First-principles data

Formula	Space group	Theory	Mean distance between the Au site and its first-shell neighbors [Å]
Au6Si2O7	P2/c	r2SCAN	2.390
Ag5Au7Sb4O16	P2	r2SCAN	2.600